Calculated properties

## BaAg2Se2 in I4/mmm, tetragonal
PBE+D3 results
calculated min. direct gap: 0.854 eV

## WMoO6 in Cmm2, orthorhombic, -1.5% uniaxial deformation along [001]
PET-OMAD-S (machine-learned potential) results
total energy per atom referenced to zero strain: 1.051 meV atom⁻¹
uniaxial tensile stress (negative in compression): -1.506 GPa

## SnSSe, 2D form
DFT-PBEsol results
ionization potential: 5.76 eV

## MgZn2Se3 in P3m1, trigonal
PBEsol+D3 results
calculated E_g: 1.55 eV

## InGaAsSb in R3m, rhombohedral, (0001) in-plane biaxial strain of +1.5%
PET-OMat-S (machine-learned potential) results
total energy per atom referenced to zero strain: 4.362 meV atom⁻¹
average in-plane stress (tensile positive): 1.517 GPa

## InGa2P3 in P3m1, trigonal, lattice parameters set to InGa2As3 values
PET-MAD-S 1.6 (machine-learned potential) results
G_Hill: 38.08 GPa
Young's modulus (Voigt–Reuss–Hill average): 88.99 GPa
elastic stiffness coefficient c11: 98.33 GPa
elastic stiffness coefficient c12: 20.17 GPa
elastic stiffness coefficient c13: 13.46 GPa
elastic stiffness coefficient c33: 111.9 GPa

## La2RuAlO6 in P4/mmm, tetragonal, under 4.5 GPa
DFT-PBEsol results
DOS near E_F (about ±0.2 eV): 0.347 states/eV per atom
spin polarization near the Fermi level: -2.51 %
maximum local spin moment: 0.080 Bohr magnetons

## Sc3AlN4 in Cmmm, +1.6% biaxial strain in the (001) plane
RPBE results
total energy per atom referenced to zero strain: 7.843 meV atom⁻¹
average in-plane stress (tensile positive): 6.875 GPa